DFT results

formula	case	method	remark	result
fluorinated (111) face of bixbyite-structured In2O3 carrying 3.4 bridging fluorine atoms per square nanometer	surface O atom (bonded to H and 3 In; 0.9 Å below the adsorbate-free surface's top heavy atom) beside reacted hexafluoroacetylacetone (enol) (split into C5HF6O2 (on In) and H (on O)), at a coverage of 0.56/nm²	r²SCAN+rVV10	other products may be lower	bond length O-H 0.97 Å; shortest bond length O-In 2.19 Å; longest bond length O-In 2.32 Å
hydroxylated monoclinic ZrO2(-111) surface (4.5 bridging OH/nm²)	surface O atom (bonded to H and Zr; accepting an H bond from O; 0.8 Å above the adsorbate-free surface's top heavy atom) beside intact adsorbed BuOH, at a coverage of 0.75/nm²	r²SCAN+rVV10	a bond of the surface opens	bond length O-H 0.96 Å; bond length O-Zr 2.13 Å; hydrogen-bond length from H to its acceptor (accepted from O) 1.45 Å
hydroxylated h-La2O3(0001) with 10.0 OH nm⁻²	O atom (in C6H19N3OTa; bonded to H and Ta, and to 2 La of the surface; donating an H bond to O) of the adsorbed product of the step O-Ta(NMe2)4* + H2O → O-Ta(NMe2)3(OH)* + HNMe2 (earlier: Ta(NMe2)5 binds at O-H and loses NMe2 as HNMe2), at a coverage of 0.83/nm²	r²SCAN+rVV10	one of several forms of this termination; the surface is metastable, as it has a lower form; the product may have lower forms	bond length O-H 0.97 Å; bond length O-Ta 2.09 Å; shortest bond length O-La (to the surface) 2.68 Å; longest bond length O-La (to the surface) 2.71 Å; hydrogen-bond length from H to its acceptor (donated to O) 1.99 Å; height above the adsorbate-free surface's top heavy atom 0.3 Å
OH-terminated m-HfO2(-111) (terminal OH: 2.3 nm⁻², bridging OH: 2.3 nm⁻²)	surface O atom (bonded to H and Hf, and to Zn of the adsorbate; 0.2 Å above the adsorbate-free surface's top heavy atom) beside the adsorbed product of the step O-ZnEt* + H2O → O-Zn(OH)* + C2H6 (earlier: ZnEt2 binds at O-H and loses Et as C2H6), at a coverage of 0.76/nm²	r²SCAN+rVV10	the product may have lower forms	bond length O-H 0.96 Å; bond length O-Hf 2.21 Å; bond length O-Zn (to the adsorbate) 1.86 Å
unfunctionalized (10-10) face of ZnO in the wurtzite structure	surface O atom (bonded to H and 3 Zn; level with the adsorbate-free surface's top heavy atom) beside reacted HCOOH (split into CHO2 (on Zn) and H (on O)), at a coverage of 0.75/nm²	r²SCAN+rVV10	other products may be lower	bond length O-H 0.96 Å; shortest bond length O-Zn 2.02 Å; longest bond length O-Zn 2.07 Å
hydroxylated anatase TiO2(001) slab with 4.7 terminally bound OH per nm² of surface	surface O atom (bonded to H and Ti, and to Al of the adsorbate; donating an H bond to O; level with the adsorbate-free surface's top heavy atom) beside intact adsorbed AlMe2Cl, at a coverage of 0.78/nm²	r²SCAN+rVV10	the real surface's full reconstruction is left out; at best metastable, as a reacted form is lower	bond length O-H 1.02 Å; bond length O-Ti 1.87 Å; bond length O-Al (to the adsorbate) 1.88 Å; hydrogen-bond length from H to its acceptor (donated to O) 1.48 Å
α-cristobalite SiO2(101) with 4.9 single silanols per nm²	surface O atom (bonded to H and Si, and to Zr of the adsorbate; level with the adsorbate-free surface's top heavy atom) beside reacted Zr(OiPr)4 (turned into C12H29O4Zr (with H from the slab, on O)), coverage 0.61 per nm²	r²SCAN+rVV10	other products may be lower	bond length O-H 0.97 Å; bond length O-Si 1.65 Å; bond length O-Zr (to the adsorbate) 2.54 Å